Simulation summary

Q: What does r²SCAN give for SrPd<sub>2</sub>AuGe (space group P4/nmm)?
A: The colour CIELAB (L*) is 79, the colour CIELAB (a*) is 2, the colour CIELAB (b*) is 5 and the colour CIELAB (C*) is 5.

Q: What does r²SCAN give for Ba<sub>2</sub>Ag<sub>5</sub>GaAl<sub>4</sub> (space group Amm2)?
A: The colour CIELAB (L*) is 80, the colour CIELAB (a*) is 0.00, the colour CIELAB (b*) is 0.00 and the colour CIELAB (C*) is 0.00.